low-density non-crystalline InGaZnO₄ (mass density 5.53 g/cm³), metal atom (of those within 4 Å) whose 1s level changes most at an O vacancy (charge +2) by LAK on r2SCAN geometries (remark: such values missed their lab check; a learned potential made the glass; some sites include a lasting rearrangement of the glass) -> mean absolute ⁶⁷Zn quadrupolar coupling constant C_Q over 8 sites where that atom is Zn 43.8 MHz, lower end of the range of ⁶⁷Zn C_Q magnitudes across 8 sites occupied by zinc 23.6 MHz, max abs(C_Q) of ⁶⁷Zn over 8 sites where the atom is Zn 54.9 MHz, 1σ dispersion in the magnitude of C_Q (e²qQ/h) for ⁶⁷Zn over 8 zinc sites 10.5 MHz, arithmetic mean of the unsigned ⁷¹Ga quadrupole couplings C_Q (eQV_zz/h) at 10 such gallium sites 33.7 MHz, smallest absolute ⁷¹Ga NQCC (C_Q) across 10 sites where that atom is Ga 9.8 MHz